Computed values

Task: estimate the transition-state theory on ωB97M-V//r²SCAN+rVV10 result for the reaction O-H* + Ru(EtCp)2 → O-Ru(EtCp)* + EtCpH (Ru(EtCp)2 = bis(ethylcyclopentadienyl)ruthenium) at a full inhibitor layer of (diethylamino)trimethylsilane (bound by SiMe3(NEt2) + H* → SiC3H9* + C4H11N; 2.8 per nm²) on amorphous SiO2 with 4.1 OH per nm² (1.45 nm² cell, gas at 10 Pa) (remark: not checked against measurements; from a constrained structure, not a true saddle; one patch of a glass that a learned potential made; the final products' energy is unknown; the slab has a lower form; with estimated vibrations).
Answer: common logarithm of the net per-site reaction rate in s⁻¹ at 150 °C, competition from other reactions ignored -64.7, common logarithm of the net per-site reaction rate in s⁻¹ at 250 °C, competition from other reactions ignored -53.0 and common logarithm of the net per-site reaction rate in s⁻¹ at 350 °C, competition from other reactions ignored -45.0

Task: estimate the transition-state theory on ωB97M-V//r²SCAN+rVV10 result for the reaction NH2* + BuPO3H2 → O2P(OH)Bu* + NH3 (BuPO3H2 = butylphosphonic acid) on AlN(0001) with 3/4 ML NH2 and 1/4 ML NH3 on the top-layer Al atoms (1.00 nm² slab cell, gas phase at 10 Pa) (remark: r2SCAN+rVV10 missed its lab check on sticking probabilities; a higher saddle may lie on the way; the polar slab has an unscreened field; with estimated vibrations).
Answer: common logarithm of the net per-site reaction rate in s⁻¹ at 150 °C, competition from other reactions ignored -25.8, common logarithm of the net per-site reaction rate in s⁻¹ at 250 °C, competition from other reactions ignored -21.4, common logarithm of the net per-site reaction rate in s⁻¹ at 350 °C, competition from other reactions ignored -18.4 and common logarithm of the net per-site reaction rate in s⁻¹ at 450 °C, competition from other reactions ignored -16.2

Q: What does transition-state theory on r²SCAN+rVV10 give for the reaction Hf(NMe2)4 → Hf(NMe2)3* + NMe2* (Hf(NMe2)4 = tetrakis(dimethylamido)hafnium) at a full inhibitor layer of ethanol (bound by EtOH + OH* → C2H5O* + H2O; 5.6 per nm²) on Cu2O(100) with 5.6×10¹⁴ cm⁻² bridging OH (copper native oxide model) (1.43 nm² slab cell, gas phase at 10 Pa) (remark: not checked against measurements; a surface atom is drawn up, over an unknown barrier; from a constrained structure, not a true saddle; the final products' energy is unknown; with estimated vibrations)?
A: The common logarithm of the net per-site reaction rate in s⁻¹ at 150 °C, competition from other reactions ignored is -48.3, the common logarithm of the net per-site reaction rate in s⁻¹ at 250 °C, competition from other reactions ignored is -40.1 and the common logarithm of the net per-site reaction rate in s⁻¹ at 350 °C, competition from other reactions ignored is -34.5.

Task: estimate the transition-state theory on r²SCAN+rVV10 result for the reaction Si(nPr)(OMe)3 → C6H15O3Si* + H* (by C-H scission, with the H going to the surface's N; Si(nPr)(OMe)3 = trimethoxy(propyl)silane) on bare TiN(100) surface (1.16 nm² slab cell, gas phase at 10 Pa) (remark: this method missed its lab check on sticking probabilities; crowded by its periodic images; the product can fall back, so it assumes a further step that takes 1 s; with estimated vibrations).
Answer: common logarithm of the net per-site reaction rate in s⁻¹ at 150 °C, competition from other reactions ignored -12.5, common logarithm of the net per-site reaction rate in s⁻¹ at 250 °C, competition from other reactions ignored -9.8, common logarithm of the net per-site reaction rate in s⁻¹ at 350 °C, competition from other reactions ignored -8.3 and common logarithm of the net per-site reaction rate in s⁻¹ at 450 °C, competition from other reactions ignored -9.3

Q: What does transition-state theory on optB88-vdW//r²SCAN+rVV10 give for the reaction C6H11O* + H2O → C6H12O + OH* at a full inhibitor layer of 3-hexyne (bound by hexyne + H* → C6H11*; 3.0 per nm²) on hydroxylated monoclinic ZrO2(-111), with 4.5 bridging OH per nm² (1.33 nm² cell, gas at 10 Pa) (remark: r2SCAN+rVV10 missed its lab check on layers' densities and losses; the top comes before the co-reactant splits)?
A: The common logarithm of the net per-site reaction rate in s⁻¹ at 150 °C, competition from other reactions ignored is -5.1, the common logarithm of the net per-site reaction rate in s⁻¹ at 250 °C, competition from other reactions ignored is -3.4, the common logarithm of the net per-site reaction rate in s⁻¹ at 350 °C, competition from other reactions ignored is -2.7 and the common logarithm of the net per-site reaction rate in s⁻¹ at 450 °C, competition from other reactions ignored is -2.2.

Task: estimate the transition-state theory on optB88-vdW//r²SCAN+rVV10 result for the reaction HfCp(NMe2)3 → C11H22HfN3* + H* (by C-H scission; HfCp(NMe2)3 = (cyclopentadienyl)tris(dimethylamido)hafnium) at a full inhibitor layer of methanesulfonic acid (bound by MeSO3H → CH3SO3* + ½ H2; 5.4 per nm²) on bare Cu(111) surface (1.48 nm² slab cell, gas phase at 10 Pa) (remark: not checked against measurements; a spectator ligand has slipped on or left its metal; an unconfirmed saddle; assumes that the H is carried off; the inhibitors move aside, over an unknown barrier; the reference layer relaxed to a lower form; with estimated vibrations).
Answer: common logarithm of the net per-site reaction rate in s⁻¹ at 150 °C, competition from other reactions ignored -12.6, common logarithm of the net per-site reaction rate in s⁻¹ at 250 °C, competition from other reactions ignored -10.7 and common logarithm of the net per-site reaction rate in s⁻¹ at 350 °C, competition from other reactions ignored -9.4

Task: estimate the transition-state theory on optB88-vdW//r²SCAN+rVV10 result for the reaction [C7H5O2]* + HfCl4 → Cl* + [C7H5O2]HfCl3 at a full inhibitor layer of benzoic acid (bound by PhCOOH + NH2* → C7H5O2* + NH3; 4.3 per nm²), less one molecule per cell, on amorphous Si3N4 with 4.3 NH2 and 4.3 NH per nm² (1.16 nm² cell, gas at 10 Pa) (remark: not checked against measurements; its edge-sharing tetrahedra may be unusually reactive; one patch of a glass that a learned potential made; the slab has a lower form; with estimated vibrations).
Answer: common logarithm of the net per-site reaction rate in s⁻¹ at 150 °C, competition from other reactions ignored -16.5, common logarithm of the net per-site reaction rate in s⁻¹ at 250 °C, competition from other reactions ignored -13.7 and common logarithm of the net per-site reaction rate in s⁻¹ at 350 °C, competition from other reactions ignored -11.8

Q: What does transition-state theory on rev-vdW-DF2//r²SCAN+rVV10 give for the reaction C6H6N* + H2 → aniline + H* at a full inhibitor layer of aniline (bound by aniline → C6H6N* + ½ H2; 2.6 per nm²) on bare Mo(110) surface (1.54 nm² slab cell, gas phase at 10 Pa) (remark: r2SCAN+rVV10 missed its lab check on layers' densities and losses; a higher saddle may lie on the way; the loss may only thin the layer)?
A: The common logarithm of the net per-site reaction rate in s⁻¹ at 150 °C, competition from other reactions ignored is -19.6, the common logarithm of the net per-site reaction rate in s⁻¹ at 250 °C, competition from other reactions ignored is -14.1, the common logarithm of the net per-site reaction rate in s⁻¹ at 350 °C, competition from other reactions ignored is -10.5 and the common logarithm of the net per-site reaction rate in s⁻¹ at 450 °C, competition from other reactions ignored is -7.9.

Task: estimate the transition-state theory on optB88-vdW//r²SCAN+rVV10 result for the reaction HfCl4 → HfCl3* + Cl* at a full inhibitor layer of butanethiol (bound by BuSH → C4H9S* + ½ H2; 5.7 per nm²) on bare Ru(0001) (1.57 nm² cell, gas at 10 Pa) (remark: not checked against measurements; from a constrained structure, not a true saddle; the inhibitors move aside, over an unknown barrier; the product can fall back, so it assumes a further step that takes 1 s; the top may be a constrained point on the way into the layer; with estimated vibrations).
Answer: common logarithm of the net per-site reaction rate in s⁻¹ at 150 °C, competition from other reactions ignored -27.0, common logarithm of the net per-site reaction rate in s⁻¹ at 250 °C, competition from other reactions ignored -24.3 and common logarithm of the net per-site reaction rate in s⁻¹ at 350 °C, competition from other reactions ignored -22.5

Q: What does transition-state theory on optB88-vdW//r²SCAN+rVV10 give for the reaction Si-H* + SiH3(NSi2H6) → Si-NSi2H6* + SiH4 on Si(100)-2×1:H, with a single H on every dimer atom (1.18 nm² slab cell, gas phase at 10 Pa) (remark: r2SCAN+rVV10 missed its lab check on sticking probabilities; the saddle covers only part of the step; with estimated vibrations)?
A: The common logarithm of the net per-site reaction rate in s⁻¹ at 150 °C, competition from other reactions ignored is -16.0, the common logarithm of the net per-site reaction rate in s⁻¹ at 250 °C, competition from other reactions ignored is -13.3, the common logarithm of the net per-site reaction rate in s⁻¹ at 350 °C, competition from other reactions ignored is -11.5 and the common logarithm of the net per-site reaction rate in s⁻¹ at 450 °C, competition from other reactions ignored is -10.1.

Task: estimate the transition-state theory on optB88-vdW//r²SCAN+rVV10 result for the reaction [C4H11O3P]* + Ru(tmm)(CO)3 → [C4H11O3P]Ru(tmm)(CO)2* + CO (Ru(tmm)(CO)3 = tricarbonyl(trimethylenemethane)ruthenium) at a full inhibitor layer of butylphosphonic acid (bound by BuPO3H2 → PC4H10O3* + ½ H2; 5.4 per nm²), less one molecule per cell, on bare W(110) surface (1.48 nm² slab cell, gas phase at 10 Pa) (remark: not checked against measurements; a structure isn't fully relaxed; from a constrained structure, not a true saddle; the final products' energy is unknown; the reference layer relaxed to a lower form; with estimated vibrations).
Answer: common logarithm of the net per-site reaction rate in s⁻¹ at 150 °C, competition from other reactions ignored -41.9, common logarithm of the net per-site reaction rate in s⁻¹ at 250 °C, competition from other reactions ignored -34.5 and common logarithm of the net per-site reaction rate in s⁻¹ at 350 °C, competition from other reactions ignored -29.5

Task: estimate the transition-state theory on HSE06-D3(BJ)//r²SCAN+rVV10 result for the reaction aniline → NHPh* + H* (by N-H scission) on OH-terminated amorphous Ta2O5 (4.7 OH nm⁻²) (1.27 nm² slab cell, gas phase at 10 Pa) (remark: r2SCAN+rVV10 missed its lab check on sticking probabilities; one patch of a glass that a learned potential made; the product can fall back, so it assumes a further step that takes 1 s; the slab has a lower form; with estimated vibrations).
Answer: common logarithm of the net per-site reaction rate in s⁻¹ at 150 °C, competition from other reactions ignored -11.6, common logarithm of the net per-site reaction rate in s⁻¹ at 250 °C, competition from other reactions ignored -9.5, common logarithm of the net per-site reaction rate in s⁻¹ at 350 °C, competition from other reactions ignored -9.7 and common logarithm of the net per-site reaction rate in s⁻¹ at 450 °C, competition from other reactions ignored -10.3

Q: What does transition-state theory on HSE06-D3(BJ)//r²SCAN+rVV10 give for the reaction O-H* + Hf(NMe2)4 → O-Hf(NMe2)3* + HNMe2 (Hf(NMe2)4 = tetrakis(dimethylamido)hafnium) at a full inhibitor layer of ethanol (bound by EtOH + OH* → C2H5O* + H2O; 5.9 per nm²) on amorphous HfO2 with 6.7 OH per nm² (1.19 nm² cell, gas at 10 Pa) (remark: not checked against measurements; a lower path may exist; from a constrained structure, not a true saddle; one patch of a glass that a learned potential made; the final products' energy is unknown; with estimated vibrations)?
A: The common logarithm of the net per-site reaction rate in s⁻¹ at 150 °C, competition from other reactions ignored is -47.9, the common logarithm of the net per-site reaction rate in s⁻¹ at 250 °C, competition from other reactions ignored is -39.8 and the common logarithm of the net per-site reaction rate in s⁻¹ at 350 °C, competition from other reactions ignored is -34.3.

Q: What does transition-state theory on optB88-vdW//r²SCAN+rVV10 give for the reaction MoOF4 → MoOF3* + F* at a full inhibitor layer of (dimethylamino)trimethylsilane (bound by SiMe3(NMe2) + H* → SiC3H9* + C2H7N; 2.7 per nm²) on amorphous Al2O3 with 7.2 OH per nm² (1.11 nm² cell, gas at 10 Pa) (remark: not checked against measurements; from a constrained structure, not a true saddle; one patch of a glass that a learned potential made; the product can fall back, so it assumes a further step that takes 1 s; the slab has a lower form; with estimated vibrations)?
A: The common logarithm of the net per-site reaction rate in s⁻¹ at 250 °C, competition from other reactions ignored is -12.3, the common logarithm of the net per-site reaction rate in s⁻¹ at 400 °C, competition from other reactions ignored is -12.7 and the common logarithm of the net per-site reaction rate in s⁻¹ at 550 °C, competition from other reactions ignored is -12.9.

Q: What does transition-state theory on r²SCAN+rVV10 give for the reaction Ru(chd)(CO)3 → Ru(chd)(CO)2* + CO* (Ru(chd)(CO)3 = tricarbonyl(1,3-cyclohexadiene)ruthenium) on bare Pt(111) surface (1.07 nm² slab cell, gas phase at 10 Pa) (remark: this method missed its lab check on sticking probabilities; a lower path may exist; its electronic state is in doubt; the adsorbed molecule has a nearly broken bond)?
A: The common logarithm of the net per-site reaction rate in s⁻¹ at 150 °C, competition from other reactions ignored is 4.2, the common logarithm of the net per-site reaction rate in s⁻¹ at 250 °C, competition from other reactions ignored is 4.2, the common logarithm of the net per-site reaction rate in s⁻¹ at 350 °C, competition from other reactions ignored is 4.1 and the common logarithm of the net per-site reaction rate in s⁻¹ at 450 °C, competition from other reactions ignored is 4.1.

Q: What does transition-state theory on rev-vdW-DF2//r²SCAN+rVV10 give for the reaction HfI4 → HfI3* + I* on bare (001) face of TiSi2 in the C54 structure (Strukturbericht notation) (1.57 nm² slab cell, gas phase at 10 Pa) (remark: this method missed its lab check on sticking probabilities; other bonds change too; the product can fall back, so it assumes a further step that takes 1 s; the saddle may be that of another motion; the slab has a lower form)?
A: The common logarithm of the net per-site reaction rate in s⁻¹ at 150 °C, competition from other reactions ignored is -2.4, the common logarithm of the net per-site reaction rate in s⁻¹ at 250 °C, competition from other reactions ignored is -1.8, the common logarithm of the net per-site reaction rate in s⁻¹ at 350 °C, competition from other reactions ignored is -1.4 and the common logarithm of the net per-site reaction rate in s⁻¹ at 450 °C, competition from other reactions ignored is -1.1.

Q: What does transition-state theory on rev-vdW-DF2//r²SCAN+rVV10 give for the reaction O-H* + MoO2Cl2 → O-MoO2Cl* + HCl on a-MoO3 with 4.1 OH/nm² (Mo native oxide model) (1.46 nm² slab cell, gas phase at 10 Pa) (remark: this method missed its lab check on sticking probabilities; an upper limit; from a constrained structure, not a true saddle; one patch of a glass that a learned potential made; with estimated vibrations)?
A: The common logarithm of the net per-site reaction rate in s⁻¹ at 150 °C, competition from other reactions ignored is -3.4, the common logarithm of the net per-site reaction rate in s⁻¹ at 250 °C, competition from other reactions ignored is -2.8, the common logarithm of the net per-site reaction rate in s⁻¹ at 350 °C, competition from other reactions ignored is -2.4 and the common logarithm of the net per-site reaction rate in s⁻¹ at 450 °C, competition from other reactions ignored is -2.1.